First-principles data

K2Mo2O7 [P-1] by r²SCAN with independent particles and HSE06's gap, at long wavelengths => long-wavelength birefringence in the independent-particle approximation 0.114, n(0) (IPA) 1.92
As2K2Si [Ibam] by r²SCAN+rVV10 with independent particles and r²SCAN+rVV10's gap, at long wavelengths => long-wavelength birefringence in the independent-particle approximation 0.436, n(0) (IPA) 2.56
Te3Th [P2_1/m] by r²SCAN+rVV10 with independent particles and G0W0's gap, at long wavelengths => long-wavelength birefringence in the independent-particle approximation 0.898, n(0) (IPA) 3.10
CaK4Se4Zn [I222] by r²SCAN with independent particles and HSE06's gap, at long wavelengths => long-wavelength birefringence in the independent-particle approximation 0.065, n(0) (IPA) 1.98
Al4Mo3O16Zn4 [P6_3mc] by r²SCAN with independent particles and HSE06's gap, at long wavelengths => long-wavelength birefringence in the independent-particle approximation 0.225, n(0) (IPA) 2.23
BaCdHSb [P-3m1] by r²SCAN with independent particles and r²SCAN's gap, at long wavelengths => long-wavelength birefringence in the independent-particle approximation 0.381, n(0) (IPA) 3.25
BO12Sb3W2 [P1] by r²SCAN with independent particles and HSE06's gap, at long wavelengths => long-wavelength birefringence in the independent-particle approximation 0.078, n(0) (IPA) 2.08
Br4InOTa [C2] by r²SCAN+rVV10 with independent particles and HSE06's gap, at long wavelengths => long-wavelength birefringence in the independent-particle approximation 0.330, n(0) (IPA) 2.44
As8O4 [I-42m] by r²SCAN with independent particles and HSE06's gap, at long wavelengths => long-wavelength birefringence in the independent-particle approximation 0.031, n(0) (IPA) 2.64
Rb4(TeO3)Te [P3m1] by r²SCAN with independent particles and HSE06's gap, at long wavelengths => long-wavelength birefringence in the independent-particle approximation 0.064, n(0) (IPA) 1.90
ordered GeTe0.5Se0.5 [R3m] by r²SCAN with independent particles and G0W0's gap, at long wavelengths => long-wavelength birefringence in the independent-particle approximation 0.375, n(0) (IPA) 5.19
KMoO6Ta [Cmm2] by r²SCAN with independent particles and G0W0's gap, at long wavelengths => long-wavelength birefringence in the independent-particle approximation 0.042, n(0) (IPA) 2.17
AgBaTe3Y [Cmcm] by r²SCAN+rVV10 with independent particles and HSE06's gap, at long wavelengths => long-wavelength birefringence in the independent-particle approximation 0.061, n(0) (IPA) 2.81
CaNa5SbSn [P-6m2] by r²SCAN+rVV10 with independent particles and r²SCAN+rVV10's gap, at long wavelengths => long-wavelength birefringence in the independent-particle approximation 0.177, n(0) (IPA) 3.34
Li3LaSbP [P2/m] by r²SCAN with independent particles and G0W0's gap, at long wavelengths => long-wavelength birefringence in the independent-particle approximation 0.114, n(0) (IPA) 3.38
GeS2 [P4_2/nmc] by r²SCAN+rVV10 with independent particles and HSE06's gap, at long wavelengths => long-wavelength birefringence in the independent-particle approximation 0.032, n(0) (IPA) 2.41 [expt.: GeS2 (amorphous): refractive index 2.2 (at 589 nm)]